First-principles data

| crystal | symmetry | case | theory | remark | average electron effective mass [m_0] |
|---|---|---|---|---|---|
| orthorhombic Ti2SrBaO6 | Amm2 | - | DFT-PBE | - | 0.64 |
| GaAl2InSe6 | - | 2D sheet, under an in-plane biaxial strain of +2.4% | DFT-PBE | doubtful | 0.20 |
| orthorhombic PbMgO2 | Amm2 | (010) plane strained biaxially by -1.5%, remaining dimensions unchanged | DFT-PBEsol | - | 0.40 |
| tetragonal SnZrSr2O6 | I4/m | - | DFT-PBE | - | 0.49 |
| tetragonal HfPbN2 | P4/nmm | - | DFT-PBEsol | - | 0.19 |
| cubic Ag3LiCl4 | P-43m | - | DFT-PBE | - | 0.39 |
| cubic Rb2Te | - | - | DFT-PBE | - | 0.30 |
| monoclinic TiZrO4 | P2/c | - | DFT-r2SCAN | - | 0.76 |
| monoclinic ScBN2 | Cm | - | DFT-PBE | - | 0.85 |
| tetragonal TiZrBa2O6 | P4/mmm | - | DFT-PBEsol | - | 0.58 |
| orthorhombic ZrHf3O8 | Pmm2 | uniaxial [001] strain of +1% | DFT-PBEsol | - | 0.96 |
| rhombohedral AlGaO3 | R3 | - | LAK | - | 0.34 |
| CdZnTe2 | P3m1 | -1% uniaxial strain along [11-20] | DFT-PBE | - | 0.06 |
| tetragonal HfAl2BaO6 | I-42m | - | DFT-PBEsol | - | 1.80 |
| tetragonal MgKSb | P4/nmm | ε_biax = -4.5% in the (110) plane | r2SCAN+D4 | - | 0.29 |
| tetragonal YNaGe2O6 | P4/mmm | external pressure of 4 GPa | revPBE | - | 0.23 |